First-principles data

We ran PET-OMAD-S (machine-learned potential) on Cd₃PbSe₄ (Pm-3m, no. 221) (remark: doubtful: the cell and its end members may not have kept one structure) and found that its energy of mixing from PbSe and CdSe in the Fm-3m structure is 37.82 meV/atom.